{"compound": "4H-SiC", "system": "Si antisite on the C site complexed with an interstitial O atom, at a hexagonal (h) C lattice site, total spin moment 1 μB in the -1 charge state and 0 μB in the -2 charge state", "method": "DD-r2SCAN + one-dimensional multiphonon theory with HSE06 coupling", "remark": "one charge is never the lowest (negative U); such values missed their lab check badly, and real capture can be far faster", "electron-capture cross section of the -1 charge state at 300 K, direct multiphonon process [cm²]": 1.3e-16}